Simulation summary

OH-covered amorphous SiO2 (4.1 nm⁻²), etch step (*O)3SiF + HF(g) + HF(g) → (*O)2SiF2 + *OH + HF(g) (HF breaking the Si-O back bond, with a second HF as the proton's relay), initial Si site coordination: 1 F at 1.59 Å + 3 O at 1.60/1.62/1.63 Å, A_cell = 1.45 nm²
functional: transition-state theory on HSE06-D3(BJ)//r2SCAN+rVV10
remark: r2SCAN+rVV10 missed its lab check on barriers; a higher saddle may lie on the way; one patch of a glass that a learned potential made; one site of one small amorphous model; the reference surface relaxed to a lower form; the surface is metastable, as it has a lower form
common logarithm of the elementary-step rate constant in s⁻¹ at 25 °C, referenced to the adsorbed state: -6.9
common logarithm of the elementary-step rate constant in s⁻¹ at 250 °C, referenced to the adsorbed state: 1.1
common logarithm of the elementary-step rate constant in s⁻¹ at 600 °C, referenced to the adsorbed state: 5.4